Q: What does rev-vdW-DF2 give for B2NAs (C2/m, No. 12)?
A: The average volume per atom is 11.0 Å^3/atom.

Task: estimate the GGA-PBEsol result for LiRhPtBi (F-43m, No. 216).
Answer: electronic density of states near the Fermi level (within about 0.2 eV) 0.882 states/eV per atom and mean Fermi speed 2.816 10⁵ m/s

Q: What does MACE-MPA-0 (machine-learned potential) give for MnFeCo (I4mm)?
A: The average volume per atom is 11.2 Å^3/atom.

Task: estimate the r²SCAN result for a two-dimensional (2D) nanosheet of ZrVSe3Te (remark: doubtful).
Answer: vacuum work function 5.24 eV